1. MoSeTe [P3m1, No. 156], (0001) plane strained biaxially by +1.5%: PBE0@PBE calculated energy gap 1.40 eV
2. RuSi2 [Fm-3m], on the lattice of CoSi2: PBEsol N(E) within ~0.2 eV of E_F 0.588 states/eV per atom, Fermi velocity averaged over the Fermi surface 6.464 10⁵ m/s, elastic tensor component C11 346.2 GPa, elastic tensor component C12 385.1 GPa, elastic tensor component C44 -37.23 GPa
3. VNbO4 [Pmma, No. 51], -1.5% [010] uniaxial strain: LDA total magnetic moment per atom 0.27 Bohr magnetons per atom
4. PtNi3Ge4 [Pmc2_1, No. 26], +4.5% [100] uniaxial strain: WC N(E) within ~0.4 eV of E_F 0.326 states/eV per atom, applied uniaxial stress (σ > 0 for tension) 3.939 GPa
5. TaNbO5 [I4mm, No. 107]: PBEsol (remark: doubtful) direction-averaged hole mass m_h (harmonic mean) 1.459 mₑ
6. SrAg2Si2 [I4/mmm], +1% biaxial strain in the (001) plane: PBEsol (remark: without LO-TO splitting) highest-frequency Γ mode without LO–TO splitting 397 cm⁻¹
7. W3Re [Immm, No. 71], +1.6% [010] uniaxial strain: PET-OMat-S (machine-learned potential) strain energy 4.672 meV per atom, applied uniaxial stress (σ > 0 for tension) 5.823 GPa
8. Nb3Mo3PtAl [Pmm2, No. 25]: LDA cell length a 5.008 Å, unit cell dimension b 5.025 Å, c-axis length 4.990 Å, density 10.43 g/cm3, average nearest-neighbor distance ⟨d_NN⟩ 2.566 Å
9. LuVHg [Fmm2, No. 42], (010) plane strained biaxially by -3%: PBEsol cell length a 4.819 Å, unit cell dimension b 5.052 Å, c-axis length 9.532 Å, density 12.21 g/cm3, average nearest-neighbor distance ⟨d_NN⟩ 2.843 Å, shortest Lu nearest-neighbour distance 2.887 Å
10. α-GeTe [R3m, No. 160], (11-20) plane strained biaxially by +0.8%: PBE+SOC calculated energy gap 0.27 eV; vs experiment: unstrained GeTe (R3m): optical gap = 0.8 eV (crystalline, approximate absorption edge, probably Burstein-shifted above the true gap)
11. TiO2 [P3_221, No. 154]: PBEsol lowest zone-center optical phonon frequency (negative if imaginary) 12.65 cm⁻¹
12. MgTl2CrF7 [Ima2, No. 46]: r2SCAN total magnetic moment per atom 0.27 Bohr magnetons per atom